First-principles data

CHGNet 0.3.0 (machine-learned potential) predicts that CuZn₇Zr₈ (Cmmm, No. 65) (middle pair) has a pair association energy (negative favors association) of 0.017 eV. HSE06 predicts that the (100) surface of SrCa2Ga2 (I4/mmm) (9.7 Å film) has a calculated electronic band gap of 0.00 eV. PET-MAD-S 1.6 (machine-learned potential) gives Ti4IrAu (P4/mmm) a bulk modulus B of 132 GPa. HSE06 gives the Hf₂IrO₈W(010) surface (Cmm2, No. 35) (10.2 Å film) a calculated electronic band gap of 0.00 eV. PBEsol+DMFT predicts that NiS₆Ta₃ (P6₃22, No. 182) has a largest local d moment surviving at long times in the paramagnet of 0.592 μB and a largest instantaneous d-electron local moment of 1.101 μB. HSE06 predicts that the Ga₂V₃(100) surface (P4/mbm, No. 127) (6.5 Å film) (remark: doubtful: it includes the strain energy of another functional's geometry) has an E_surf of 2.61 J m-2. BEEF-vdW predicts that the (010) surface of In5Al (Cmmm) (13.2 Å film) (remark: doubtful: it includes the strain energy of another functional's geometry) has an E_surf of 0.32 J m-2. r2SCAN predicts that Y substituting for La (next to 8 Co, 6 Ge, 4 La and 4 P) in La2Co4Ge3P (P4mm) (1 in 6) (remark: doubtful) has a D(E) averaged from about 0.4 eV below to about 0.4 eV above EF of 0.593 states/eV per atom, a DOS spin polarization near EF of 5.26 %, a total magnetic moment per cell of 7.055 μB and a highest spin magnetic moment among all atomic sites of 1.007 μB. PBEsol predicts that neutral Mo on the Ta site (Mo_Ta) in Co₄MoPt₂Ta (Amm2, No. 38) (32-atom cell, from the pure elements) has a formation energy E_f of 1.18 eV. MACE-MPA-0 (machine-learned potential) gives the BrCuO₂(11-20) surface (R-3m, No. 166) (9.4 Å film) an E_surf of 0.23 J m-2. HSE12s predicts that the AlAuCaMg(100) surface (C2/m, No. 12) (10.3 Å film) has a calculated electronic band gap of 0.00 eV. r2SCAN predicts that Pd₄SnY₂ (R-3m, No. 166) has a calculated electronic band gap of 0.00 eV.